Q: What does PBE give for GeO₁₆Si₆Sn in Fmmm?
A: The average distance from Sn to its 6 nearest neighbors is 1.994 angstrom.